crystal  symmetry  method  lowest q = 0 optical phonon frequency ν_opt (minus sign if imaginary) [1/cm]
LiHfRhPb  F-43m, no. 216  PBEsol  130.2
Hf3RhCo4Ir4  P2/m, no. 10  PET-OMat-S (machine-learned potential)  69.71